Computed values

Within DFT (r2SCAN), BaRhF6 (R-3m) (remark: doubtful: the cells may differ in a second way, such as a distortion that only some of them made, so their differences needn't come from the stated change) is found to have an electronic density of states near the Fermi level (within about 0.4 eV) of 0.476 states/eV per atom and a spin polarisation of the electronic states near the Fermi level of -89.57 %.
ordered Ta2CSe0.5S1.5 (Pm) was studied in OFR2, where its electronic density of states near the Fermi level (within about 0.4 eV) equals 0.252 states/eV per atom.
Within DFT (r2SCAN), Nb_Sn in Ir-Sn compound IrSn2 (Fm-3m) (1/16 substitution) is found to have an electronic density of states near the Fermi level (within about 0.4 eV) of 0.375 states/eV per atom.
Within optB88-vdW, the Y-Rh-Au compound YRhAu2 (I4/mmm) is found to have an electronic density of states near the Fermi level (within about 0.4 eV) of 0.469 states/eV per atom.
Neutral Sc_i in scandium silver indium selenide Sc3Ag3InSe8 (R-3m) (30-atom supercell) was studied in DFT (PBEsol), where its electronic density of states near the Fermi level (within about 0.4 eV) equals 0.170 states/eV per atom.
Within WC, a neutral Se vacancy in Sc3SeS2 (Immm) (30-atom cell) is found to have an electronic density of states near the Fermi level (within about 0.4 eV) of 0.590 states/eV per atom.
A neutral Sb-on-Sn antisite in Pd3AuSn2Sb6 (R-3) (24-atom cell) was studied in DFT (PBEsol), where its electronic density of states near the Fermi level (within about 0.4 eV) equals 0.411 states/eV per atom.
the Sc-Au-Al compound ScAuAl (P-62c) was studied in DFT (LDA), where its electronic density of states near the Fermi level (within about 0.4 eV) equals 0.469 states/eV per atom.